{"formula": "KCe2CuS5", "sg": "I4/mcm, tetragonal", "xc": "r²SCAN shifted to the HSE06 gap", "calculated energy difference ΔE (absorption onset minus band gap) [eV]": 0.10, "photon energy at which the direct absorption coefficient reaches 10 μm⁻¹ [eV]": 1.22, "absorption coefficient at 589 nm from direct transitions [per μm]": 44, "ideal solar cell efficiency for a 0.5 μm thick absorber with direct absorption only [%]": 27.7}